Task: estimate the v2-sregTM result for Pt_{Fe} (next to 12 Ni) in MnFe3Ni8 (No. 22) (1 in 9).
Answer: density of states within about 0.4 eV of the Fermi energy 0.889 states/eV per atom, spin polarization around the Fermi energy -53.93 %, net μ_spin per cell 48.67 μ_B and maximum spin magnetic moment on a single atom 3.296 μ_B

Task: estimate the LDA result for a neutral Ga vacancy (site 2 of 3) in InGaPAs (Pm) (24-atom cell, from the pure elements) (remark: doubtful: it includes the strain energy of another functional's geometry).
Answer: formation energy 3.23 eV

Task: estimate the PBEsol result for uranium oxide selenide(100) surface (No. 129) (7.6 Å film).
Answer: γ_surf 1.04 J/m²

Task: estimate the PBEsol result for ZrPtIn(110) surface (No. 216) (4.5 Å film).
Answer: work function φ 4.37 eV

Q: What does r2SCAN give for Ta_{i}⁰ in NaTaN2 (No. 122) (32-atom cell)?
A: The net μ_spin per cell is 0.994 μ_B and the maximum spin magnetic moment on a single atom is 0.109 μ_B.

Q: What does vdW-DF3-opt2 give for the (010) surface of Sc2Ru3Al (Cmmm) (13.1 Å film)?
A: The density of states within about 0.2 eV of the Fermi energy is 0.928 states/eV per atom.

Q: What does HSE06 give for Bi_{Hg} in AgCuHgSiSe4 (No. 82) (1 in 4)?
A: The ΔE_sub is 1.20 eV.

Q: What does r2SCAN give for P_{Te} (site 2 of 4) in Cd5Hg3Se2Te6 (No. 25) (1 in 12)?
A: The ΔE_sub is 1.45 eV.

Q: What does LDA give for Np2NSb(11-20) surface (No. 166) (5.0 Å film)?
A: The net magnetization is 1.99 Bohr magnetons per atom.

Q: What does r2SCAN give for a thin (100)-oriented layer of VW (about 8 Å thick) (remark: doubtful)?
A: The theoretical E_gap is 0.00 eV.

Q: What does r2SCAN give for the (11-20) surface of PdNiAuIn2 (P3m1) (6.5 Å film)?
A: The γ_surf is 1.04 J/m².

Q: What does r2SCAN give for Pb_{In} in InGaNAs (No. 156) (1 in 9)?
A: The density of states within about 0.4 eV of the Fermi energy is 0.150 states/eV per atom.